1. Ag2Cu (space group I4/mmm): HSE06 lowest optical phonon at the zone centre (negative if imaginary) 88.45 cm⁻¹
2. ScCs2Cl5 (space group P4/mmm): PBEsol static dielectric constant 7.5
3. Al3InSb4 (space group Pmm2), +1.6% uniaxial strain along [100]: r²SCAN theoretical smallest direct gap 1.362 eV
4. AuMnSc2C (space group P4/mmm), at 6 GPa: HSE06 (remark: not the ground state) magnetic moment 0.66 μB per atom